RPBE gives C on the Si site at the Σ11 (113)[1-10] symmetric tilt grain boundary in fluorite NiSi2 (A = 0.72 nm² per solute) (remark: not checked against measurements; the solute relaxes over 1 Å off that site) a segregation energy from its most stable form, off the lattice sites beside an empty Si site, in bulk NiSi2 (negative if bound) (most stable site) of -1.82 eV.